Calculated properties

crystal & space group & measured & theory & result \\
\hline
NaH3As2O7 & No. 12 & - & r2SCAN shifted to the HSE06 gap & refractive index at 589 nm (along b) 1.64; refractive index at 589 nm (perpendicular to the ab plane) 1.64; refractive index at 589 nm (along a) 1.66 \\
Rb2UPu2Se6 & No. 12 & - & r2SCAN+rVV10 shifted to the HSE06 gap & refractive index at 589 nm (nearly perpendicular to the ab plane) 2.16; refractive index at 589 nm (at 4° from a) 3.16; refractive index at 589 nm (along b) 3.49 \\
Sr3CaH4Br4 & No. 99 & - & r2SCAN+rVV10 shifted to the HSE06 gap & refractive index at 589 nm (across c) 1.96; refractive index at 589 nm (along c) 1.97 \\
Ba2InNbO6 & No. 123 & - & r2SCAN shifted to the HSE06 gap & refractive index at 589 nm (across c) 2.15; refractive index at 589 nm (along c) 2.21 \\
CsRbMgBr4 & No. 11 & - & r2SCAN+rVV10 shifted to the HSE06 gap & refractive index at 589 nm (along b) 1.70; refractive index at 589 nm (perpendicular to the bc plane) 1.70; refractive index at 589 nm (along c) 1.71 \\
FeRuP4 & No. 10 & - & r2SCAN shifted to the HSE06 gap & refractive index at 589 nm (along b) 3.99; refractive index at 589 nm (at 7° from c) 4.43; refractive index at 589 nm (nearly perpendicular to the bc plane) 4.59 \\
monazite-type CePO4 & - & refractive index 1.795 (monazite, at 589 nm) & r2SCAN+U shifted to the HSE06 gap & refractive index at 589 nm (along b) 1.74; refractive index at 589 nm (nearly perpendicular to the ab plane) 1.74; refractive index at 589 nm (at 5° from a) 1.77 \\
C4H4BrN2NaO3 & No. 15 & - & r2SCAN+rVV10 shifted to the HSE06 gap & refractive index at 589 nm (along b) 1.62; refractive index at 589 nm (perpendicular to the bc plane) 1.75; refractive index at 589 nm (along c) 1.82 \\
K2SiP2 & Ibam & - & r2SCAN+rVV10 shifted to the HSE06 gap & refractive index at 589 nm (along a) 2.35; refractive index at 589 nm (along b) 2.42; refractive index at 589 nm (along c) 2.76 \\
KSr2UO5 & No. 71 & - & r2SCAN+U shifted to the HSE06 gap & refractive index at 589 nm (along a) 1.86; refractive index at 589 nm (along b) 1.85; refractive index at 589 nm (along c) 1.94 \\
C11H16O8 & No. 4 & - & r2SCAN+rVV10 shifted to the HSE06 gap & refractive index at 589 nm (along b) 1.56; refractive index at 589 nm (at 33° from a) 1.60; refractive index at 589 nm (at 40° from c) 1.72 \\
Sr2PbF6 & Immm & - & r2SCAN shifted to the HSE06 gap & refractive index at 589 nm (along a) 1.60; refractive index at 589 nm (along b) 1.60; refractive index at 589 nm (along c) 1.61 \\
AgHgRhF6 & P-31c & - & r2SCAN shifted to the HSE06 gap & refractive index at 589 nm (across c) 1.97; refractive index at 589 nm (along c) 1.79 \\
K3CoRh2Se6 & No. 12 & - & r2SCAN shifted to the HSE06 gap & refractive index at 589 nm (perpendicular to the ab plane) 3.18; refractive index at 589 nm (along b) 4.50; refractive index at 589 nm (along a) 4.51 \\
BaYFe2O5 & P4/mmm & - & r2SCAN+U shifted to the HSE06 gap & refractive index at 589 nm (across c) 2.30; refractive index at 589 nm (along c) 0.99 \\
Y2O3 & No. 167 & Y2O3 (Ia-3): refractive index 1.92 (at 589 nm); Y2O3 (bixbyite, Ia-3): refractive index 1.91 (at 589 nm) & r2SCAN shifted to the HSE06 gap & refractive index at 589 nm (across c) 1.95; refractive index at 589 nm (along c) 1.91 \\